DFT results

## tetragonal MgGeN₂ (I4̄2d)
PET-OMat-S (machine-learned potential) results
volume: 12 Å³ per atom